HSE06 hybrid DFT predicts that the (110) surface of BNbO4 (F-43m) (8.1 Å film) has an average nearest-neighbor distance ⟨dNN⟩ of 1.522 angstrom, a height difference between the highest and lowest nuclei in the film of 7.843 angstrom and a shortest interatomic distance d_min of 1.255 angstrom.

DFT (PBEsol) predicts that the (010) surface plane of Sr2IrAuIn4 (Amm2, no. 38) (4.5 Å film) (remark: doubtful) has an electronic density of states near the Fermi level (within about 0.2 eV) of 0.590 states/eV per atom.

DFT (PBEsol) predicts that a neutral Cu-on-Sb antisite defect (5-fold site) in BaPdCuSb2 (P4/nmm, no. 129) (30-atom cell) has an electronic density of states near the Fermi level (within about 0.4 eV) of 0.419 states/eV per atom.

HSE06 hybrid DFT gives CuInSeS (P1, no. 1) an E_form of -0.58 eV per atom.

r2SCAN+D3(BJ) predicts that the (001) surface plane of V3Mo (Cmcm, no. 63) (8.6 Å film) has a surface energy of 3.25 J/m^2.

DFT (PBEsol) gives a neutral Sr monovacancy in SrAl12 (I4/mmm, no. 139) (52-atom cell) an electronic density of states near the Fermi level (within about 0.4 eV) of 0.420 states/eV per atom.

r2SCAN+D3(BJ) gives a neutral Ge-on-Ga antisite (site 3 of 3) in Sr2Zn3Ga4Ge (P-4m2) (30-atom cell) an electronic density of states near the Fermi level (within about 0.4 eV) of 0.296 states/eV per atom.

OFR2 gives RbO2F2 (C2/m, no. 12) (remark: doubtful: it includes the strain energy of another functional's geometry) an E_form of -1.02 eV per atom.

v2-sregTM predicts that SnSi6C (P3m1) (remark: doubtful: the k-mesh, or the interpolation on it, may be too coarse) has an electronic density of states near the Fermi level (within about 0.4 eV) of 0.147 states/eV per atom.

DFT (PBEsol) predicts that In6N2P3As (Cm) has a theoretical HOMO-LUMO gap of 0.000 eV.

DFT (PBEsol) gives the (001) surface plane of Ca8Mg2Rh (C2/m, no. 12) (20.1 Å film) a work function Φ of 2.91 eV.

DFT (PBEsol) predicts that a S dopant on a N site in Nb2CN (Cmc2_1, no. 36) (1 in 8) has a substitution energy E_sub of 0.87 eV.

DFT (PBEsol) gives a neutral Cu monovacancy (next to 2 Cu and 10 Ni) in Ni8Cu3 (C2/m, no. 12) (33-atom cell, Ni-rich) an E_form of 1.79 eV.

r2SCAN meta-GGA predicts that Y substituting for La (site 1 of 2) in La6Sb5Se (C2/m) (1 in 18) has a substitution energy E_sub of 0.40 eV.

HSE12s gives a neutral V vacancy (site 1 of 3) in HfV3O8 (Cm) (36-atom cell) a net spin magnetisation per cell of 4 μ_B and a maximum site-projected spin moment of 0.852 μ_B.

DFT-LDA gives a neutral Ba-on-Mn antisite defect in Ba2MnZn2As2O2 (I4/mmm, no. 139) (36-atom cell) an electronic density of states near the Fermi level (within about 0.4 eV) of 0.226 states/eV per atom, a spin polarization around the Fermi energy of -46.53 %, a net spin magnetisation per cell of 12.71 μ_B and a maximum site-projected spin moment of 3.754 μ_B.

r2SCAN+D3(BJ) gives SnPt2STe3Se2 (Cm, no. 8) a theoretical density of 7.983 g/cm^3, an average nearest-neighbor distance ⟨dNN⟩ of 2.576 angstrom, a unit-cell edge length a of 19.95 angstrom, a b lattice parameter of 3.859 angstrom, a c-axis lattice parameter of 5.845 angstrom and a β (conventional cell) of 90.88 °.

HSE06 hybrid DFT predicts that NaCuP6O16 (C2/m, no. 12) has an E_form of -2.06 eV per atom.

r2SCAN-L gives a neutral La interstitial in LaCuAuGe2 (I-4m2) (25-atom cell) an electronic density of states near the Fermi level (within about 0.4 eV) of 0.327 states/eV per atom.

r2SCAN meta-GGA predicts that Sc substituting for Zr in Hf2ZrNbN4 (R-3m) (1 in 4) has a unit-cell edge length a of 3.195 angstrom, a c-axis lattice parameter of 31.12 angstrom, an average nearest-neighbor distance at the 6-coordinate dopant site of 2.284 angstrom and a volumetric strain based on volume per atom of -0.419 %.

r2SCAN meta-GGA gives a P dopant on a S site in BaAl2S2Se2 (Cccm, no. 66) (1 in 8) a net spin magnetisation per cell of 1 μ_B and a maximum site-projected spin moment of 0.429 μ_B.

DFT (PBEsol) gives a Cd dopant on a Ti site in C54-titanium disilicide (1 in 12) an electronic density of states near the Fermi level (within about 0.4 eV) of 0.371 states/eV per atom.

TM predicts that a neutral Nb-on-Ta antisite in TaNbAl2 (P4/mmm) (32-atom cell) has an electronic density of states near the Fermi level (within about 0.4 eV) of 0.489 states/eV per atom.

r2SCAN+rVV10 gives Zn substituting for Al in Al2SiS (I-42d) (1 in 32) a theoretical largest gap near EF of 0.767 eV and a theoretical HOMO-LUMO gap of 0.332 eV.

HSE06 hybrid DFT gives a neutral Hf monovacancy (7-fold site) in Hf2Te3 (R-3, no. 148) (30-atom cell) an electronic density of states near the Fermi level (within about 0.4 eV) of 0.307 states/eV per atom.

PET-OMat-S+D3(BJ) (machine-learned potential) gives ordered Bi2Se0.5Te2.5 (P2/m, no. 10) an E_form of -0.26 eV per atom.

DFT-LDA gives a neutral Li monovacancy in LiSr2RuO6 (Fm-3m, no. 225) (40-atom cell, from the pure elements) (remark: doubtful: it includes the strain energy of another functional's geometry) an E_form of 5.15 eV.

optB88-vdW predicts that a Zn dopant on a Sn site in L12 Pt3Sn (25% Zn) has an electronic density of states near the Fermi level (within about 0.4 eV) of 0.535 states/eV per atom.

rVV10 predicts that a neutral Hf monovacancy (next to 6 Se) in ordered HfSe1.5Te0.5 (Cm, no. 8) (36-atom cell) has an electronic density of states near the Fermi level (within about 0.4 eV) of 0.349 states/eV per atom.

PET-OMAD-S (machine-learned potential) predicts that Lu3Sc3Ru4Al2 (I4/mmm) has a modulus of rigidity (Hill average) of 56.69 GPa, a modulus of elasticity (Hill average) of 144.7 GPa, a frequency of the highest optical mode at Γ in the computed cell of 273.2 cm-1, a mixing enthalpy with respect to P4/mmm Sc3Ru2Al and P4/mmm Lu3Ru2Al of 20.49 meV/atom, a Poisson's ratio (Hill) of 0.276 and a longitudinal acoustic velocity (polycrystalline average) of 4.611 km s⁻¹.

EAM (force field) gives FeCo3Ni2 (P3m1) a cell volume per atom of 11.1 Å^3/atom.

HSE03 gives MgZn2Se3 (I-4m2) an average electron effective mass of 0.15 m_e.